First-principles data

gas-phase protolysis Pt(CH3)2(cod) + CH3SH → Pt(CH3S)(CH3)(cod) + CH4, cod: 1,5-cyclooctadiene by transition-state theory with Eckart tunneling on ωB97M-V//ωB97X-D3(BJ) (remark: this method missed its lab check on rates) -> log10 of the rate constant in cm³ molecule⁻¹ s⁻¹ (100 °C, high-pressure limit) -30.0, log10 of the rate constant in cm³ molecule⁻¹ s⁻¹ (200 °C, high-pressure limit) -27.0, log10 of the rate constant in cm³ molecule⁻¹ s⁻¹ (300 °C, high-pressure limit) -24.9, log10 of the rate constant in cm³ molecule⁻¹ s⁻¹ (400 °C, high-pressure limit) -23.4
protonolysis reaction SiHCl₃(g) + HBr(g) → SiBrCl₃(g) + H₂(g) by transition-state theory with Eckart tunneling on PW6B95-D3(BJ)//ωB97X-D3(BJ) (remark: the same calculation in ωB97M-V missed its lab check on rates) -> log10 of the rate constant in cm³ molecule⁻¹ s⁻¹ (100 °C, high-pressure limit) -36.7, log10 of the rate constant in cm³ molecule⁻¹ s⁻¹ (200 °C, high-pressure limit) -31.7, log10 of the rate constant in cm³ molecule⁻¹ s⁻¹ (300 °C, high-pressure limit) -28.4, log10 of the rate constant in cm³ molecule⁻¹ s⁻¹ (400 °C, high-pressure limit) -26.1
gas-phase abstraction Rh(MeCp)(chd) + CH3 → Rh(cyclo[C(CH2)CHCHCHCH])(chd) + CH4, chd: 1,3-cyclohexadiene by transition-state theory with Eckart tunneling on PW6B95-D3(BJ)//ωB97X-D3(BJ) (remark: not checked against measurements) -> log10 of the rate constant in cm³ molecule⁻¹ s⁻¹ (100 °C, high-pressure limit) -17.2, log10 of the rate constant in cm³ molecule⁻¹ s⁻¹ (200 °C, high-pressure limit) -16.5, log10 of the rate constant in cm³ molecule⁻¹ s⁻¹ (300 °C, high-pressure limit) -16.0, log10 of the rate constant in cm³ molecule⁻¹ s⁻¹ (400 °C, high-pressure limit) -15.5
metathesis reaction Mo(C₂H₅)Cl₃ + Zn(C₂H₅)₂ → Mo(C₂H₅)₂Cl₂ + Zn(C₂H₅)Cl in the gas phase by transition-state theory with Eckart tunneling on r²SCAN-D4//ωB97X-D3(BJ) (remark: not checked against measurements; overstated, as the saddle lies below the reactants) -> log10 of the rate constant in cm³ molecule⁻¹ s⁻¹ (100 °C, high-pressure limit) -17.7, log10 of the rate constant in cm³ molecule⁻¹ s⁻¹ (200 °C, high-pressure limit) -17.5, log10 of the rate constant in cm³ molecule⁻¹ s⁻¹ (300 °C, high-pressure limit) -17.3, log10 of the rate constant in cm³ molecule⁻¹ s⁻¹ (400 °C, high-pressure limit) -17.2
protonolysis reaction GeH₂F₂(g) + HF(g) → GeHF₃(g) + H₂(g) by transition-state theory with Eckart tunneling on ωB97M-V//ωB97X-D3(BJ) (remark: this method missed its lab check on rates) -> log10 of the rate constant in cm³ molecule⁻¹ s⁻¹ (100 °C, high-pressure limit) -31.4, log10 of the rate constant in cm³ molecule⁻¹ s⁻¹ (200 °C, high-pressure limit) -27.5, log10 of the rate constant in cm³ molecule⁻¹ s⁻¹ (300 °C, high-pressure limit) -24.8, log10 of the rate constant in cm³ molecule⁻¹ s⁻¹ (400 °C, high-pressure limit) -23.0
vapor-phase conversion of CoCl₂ and N₂O to CoOCl₂ and N₂ via oxygen transfer by transition-state theory with Eckart tunneling on CCSD(T)//ωB97X-D3(BJ) (remark: the same calculation in ωB97M-V missed its lab check on rates; a large T1 diagnostic; a far lower saddle may exist; its basis overbinds saddles with such heavy atoms, so the barrier is probably too low) -> log10 of the rate constant in cm³ molecule⁻¹ s⁻¹ (100 °C, high-pressure limit) -29.3, log10 of the rate constant in cm³ molecule⁻¹ s⁻¹ (200 °C, high-pressure limit) -25.6, log10 of the rate constant in cm³ molecule⁻¹ s⁻¹ (300 °C, high-pressure limit) -23.1, log10 of the rate constant in cm³ molecule⁻¹ s⁻¹ (400 °C, high-pressure limit) -21.3
protolysis reaction WF₆(g) + CH₃C(O)OH(g) → W(CH₃C(O)O)F₅(g) + HF(g) by transition-state theory with Eckart tunneling on PW6B95-D3(BJ)//ωB97X-D3(BJ) (ωB97X-V for some structures) (remark: the same calculation in ωB97M-V missed its lab check on rates) -> log10 of the rate constant in cm³ molecule⁻¹ s⁻¹ (100 °C, high-pressure limit) -21.2, log10 of the rate constant in cm³ molecule⁻¹ s⁻¹ (200 °C, high-pressure limit) -19.8, log10 of the rate constant in cm³ molecule⁻¹ s⁻¹ (300 °C, high-pressure limit) -18.8, log10 of the rate constant in cm³ molecule⁻¹ s⁻¹ (400 °C, high-pressure limit) -18.1
protonolysis reaction WH(O)Cl₃(g) + H₂(g) → WH₂(O)Cl₂(g) + HCl(g) by transition-state theory with Eckart tunneling on PBE0-D3(BJ)//ωB97X-D3(BJ) (ωB97X-V for some structures) (remark: the same calculation in ωB97M-V missed its lab check on rates) -> log10 of the rate constant in cm³ molecule⁻¹ s⁻¹ (100 °C, high-pressure limit) -26.9, log10 of the rate constant in cm³ molecule⁻¹ s⁻¹ (200 °C, high-pressure limit) -23.8, log10 of the rate constant in cm³ molecule⁻¹ s⁻¹ (300 °C, high-pressure limit) -21.7, log10 of the rate constant in cm³ molecule⁻¹ s⁻¹ (400 °C, high-pressure limit) -20.3
gas-phase reaction Pt(CH₃)₂(cod) + Al(CH₃)₂Cl → Pt(CH₃)Cl(cod) + Al(CH₃)₃, cod: 1,5-cyclooctadiene by transition-state theory with Eckart tunneling on r²SCAN-D4//ωB97X-D3(BJ) (remark: not checked against measurements; part of the path wasn't followed, so the barrier may be higher; overstated, as the saddle lies below the reactants) -> log10 of the rate constant in cm³ molecule⁻¹ s⁻¹ (100 °C, high-pressure limit) -17.2, log10 of the rate constant in cm³ molecule⁻¹ s⁻¹ (200 °C, high-pressure limit) -16.8, log10 of the rate constant in cm³ molecule⁻¹ s⁻¹ (300 °C, high-pressure limit) -16.6, log10 of the rate constant in cm³ molecule⁻¹ s⁻¹ (400 °C, high-pressure limit) -16.5
protonolysis reaction In(CH₃)₃(g) + H₂O₂(g) → In(CH₃)₂(OOH)(g) + CH₄(g) by transition-state theory with Eckart tunneling on PBE0-D3(BJ)//ωB97X-D3(BJ) (remark: the same calculation in ωB97M-V missed its lab check on rates) -> log10 of the rate constant in cm³ molecule⁻¹ s⁻¹ (100 °C, high-pressure limit) -17.3, log10 of the rate constant in cm³ molecule⁻¹ s⁻¹ (200 °C, high-pressure limit) -16.7, log10 of the rate constant in cm³ molecule⁻¹ s⁻¹ (300 °C, high-pressure limit) -16.2, log10 of the rate constant in cm³ molecule⁻¹ s⁻¹ (400 °C, high-pressure limit) -15.8
the gas-phase silylation MoOF4 + SiH2Cl2 → MoO(SiHCl2)F3 + HF by transition-state theory with Eckart tunneling on ωB97M-V//ωB97X-D3(BJ) (ωB97X-V for some structures) (remark: not checked against measurements) -> log10 of the rate constant in cm³ molecule⁻¹ s⁻¹ (100 °C, high-pressure limit) -41.9, log10 of the rate constant in cm³ molecule⁻¹ s⁻¹ (200 °C, high-pressure limit) -36.1, log10 of the rate constant in cm³ molecule⁻¹ s⁻¹ (300 °C, high-pressure limit) -32.2, log10 of the rate constant in cm³ molecule⁻¹ s⁻¹ (400 °C, high-pressure limit) -29.5
gas-phase oxidative addition Ir(EtCp)(CO) + CH3CH2I → Ir(C2H5)(EtCp)I(CO) by transition-state theory with Eckart tunneling on PW6B95-D3(BJ)//ωB97X-D3(BJ) (remark: the same calculation in ωB97M-V missed its lab check on rates; needs a change of spin, so may be far slower; overstated, as the saddle lies below the reactants; may be far slower at low pressure; a path in another spin may be far faster; strong spin-orbit coupling is left out; backside and radical paths weren't searched) -> log10 of the rate constant in cm³ molecule⁻¹ s⁻¹ (100 °C, singlet path, high-pressure limit) -10.9, log10 of the rate constant in cm³ molecule⁻¹ s⁻¹ (200 °C, singlet path, high-pressure limit) -12.0, log10 of the rate constant in cm³ molecule⁻¹ s⁻¹ (300 °C, singlet path, high-pressure limit) -12.8, log10 of the rate constant in cm³ molecule⁻¹ s⁻¹ (400 °C, singlet path, high-pressure limit) -13.3